DFT results

crystal & symmetry & case & method & remark & result \\
\hline
ZnCuMg₄ & - & film, in (100) orientation,, approximately 13 Å thick, with Cd on the outermost Mg sites & DFT (LDA) & - & density of states within about 0.2 eV of the Fermi energy 0.353 states/eV per atom \\
CuAu₂ & Pnma, No. 62 & (001)-oriented surface, slab thickness = 8.3 Å & DFT (r2SCAN) & - & density of states within about 0.2 eV of the Fermi energy 0.323 states/eV per atom \\
Au2SiTe4 & I-42m & (101) surface, 5.2 Å film & DFT (PBEsol) & - & density of states within about 0.2 eV of the Fermi energy 0.819 states/eV per atom \\
Pd2AuAg2In2 & C2/m & - & r²SCAN+D3(BJ)-ATM & - & density of states within about 0.2 eV of the Fermi energy 0.302 states/eV per atom \\
Mo₃Ta & C2/m, No. 12 & (100)-oriented surface, slab thickness = 4.7 Å & DFT (PBEsol) & - & density of states within about 0.2 eV of the Fermi energy 1.259 states/eV per atom \\
BiAgYb & P6₃mc, No. 186 & - & DFT (r2SCAN) & doubtful: the average over energy may be far from the value at the Fermi level itself, and can even change the other way & density of states within about 0.2 eV of the Fermi energy 0.903 states/eV per atom \\
Cu₃Ni₄Co & P3m1, No. 156 & (112̄0)-oriented surface, slab thickness = 4.9 Å & hybrid DFT (HSE06) & - & density of states within about 0.2 eV of the Fermi energy 0.295 states/eV per atom; spin polarisation in the vicinity of the Fermi level 5.33 %; maximum site-projected spin moment 2.150 μB \\
Sn₂Cu & Fm3̄m, No. 225 & - & hybrid DFT (HSE06) & doubtful & density of states within about 0.2 eV of the Fermi energy 0.421 states/eV per atom; mean Fermi velocity ⟨vF⟩ 12.61 10⁵ m/s \\
GaSb & R-3m & - & DFT (PBEsol) & - & density of states within about 0.2 eV of the Fermi energy 0.046 states/eV per atom \\
Pd₂Ca₅ & C2/c, No. 15 & (001)-oriented surface, slab thickness = 7.6 Å & DFT (LDA) & - & density of states within about 0.2 eV of the Fermi energy 0.613 states/eV per atom \\
CoCuLuP₂ & I4̄m2, No. 119 & (100)-oriented surface, slab thickness = 3.8 Å & DFT (PBEsol) & - & density of states within about 0.2 eV of the Fermi energy 0.327 states/eV per atom \\
CaCu2As2 & P-3m1 & (11-20) surface, 6.0 Å film & DFT (r2SCAN) & - & density of states within about 0.2 eV of the Fermi energy 0.725 states/eV per atom \\
AlZn₃Sc₂ & P6₃/mmc, No. 194 & (101̄0)-oriented surface, slab thickness = 13.6 Å & DFT (r2SCAN) & - & density of states within about 0.2 eV of the Fermi energy 0.831 states/eV per atom \\
AlRu₄Ti₅ & P4/mmm, No. 123 & (110)-oriented surface, slab thickness = 8.7 Å & HSEsol & - & density of states within about 0.2 eV of the Fermi energy 0.524 states/eV per atom \\
Rh₂FeGe & I4/mmm, No. 139 & (100)-oriented surface, slab thickness = 4.0 Å & PBEsol+SOC & - & density of states within about 0.2 eV of the Fermi energy 1.077 states/eV per atom; maximum site-projected spin moment 3.157 μB; largest orbital moment magnitude on any atom 0.088 μB \\
Al₃Dy & - & film, in (111) orientation,, approximately 7 Å thick, with Sc on the outermost Dy sites & r²SCAN+SOC & - & density of states within about 0.2 eV of the Fermi energy 0.767 states/eV per atom; maximum site-projected spin moment 4.565 μB; largest orbital moment magnitude on any atom 0.809 μB \\
AlAu₂Ca₂ & C2/c, No. 15 & (100)-oriented surface, slab thickness = 4.9 Å & hybrid DFT (HSE06) & doubtful & density of states within about 0.2 eV of the Fermi energy 0.534 states/eV per atom \\
Pd₄PtTa₂ & C2/m, No. 12 & (100)-oriented surface, slab thickness = 8.9 Å & r²SCAN+SOC & - & density of states within about 0.2 eV of the Fermi energy 0.635 states/eV per atom \\
Pd₂Ca₆Ge & P6̄2m, No. 189 & - & optB88-vdW & - & density of states within about 0.2 eV of the Fermi energy 0.685 states/eV per atom \\
La2Ru2Ga2C & C2/m & (100) surface, 12.9 Å film & N12 & - & density of states within about 0.2 eV of the Fermi energy 0.656 states/eV per atom \\
Cu3Ge & I4/mmm & (100) surface, 11.0 Å film & DFT (PBEsol) & doubtful & density of states within about 0.2 eV of the Fermi energy 0.300 states/eV per atom \\
Sc2InN & P63/mmc & (10-10) surface, 11.2 Å film & hybrid DFT (HSE06) & - & density of states within about 0.2 eV of the Fermi energy 0.456 states/eV per atom \\
TaHf₂Se₆ & C2/m, No. 12 & two-dimensional crystal, 1 ML & r²SCAN-L & - & density of states within about 0.2 eV of the Fermi energy 0.335 states/eV per atom \\
Pt4Si & P4/nmm & (100) surface, 7.9 Å film & r²SCAN+D3(BJ) & doubtful & density of states within about 0.2 eV of the Fermi energy 0.656 states/eV per atom \\